First-principles data

Task: estimate the r²SCAN+rVV10 on r²SCAN geometries result for interstitially incorporated Al in amorphous Zr2Al2O7 (net charge +3, Fermi energy at midgap, cell average over ground-state sites) (remark: not checked against measurements; a learned potential made the glass).
Answer: formation energy in the Al-rich limit (bulk Al reference) -3.52 eV and formation energy with μ_Al set to the energy of an isolated Al atom -7.25 eV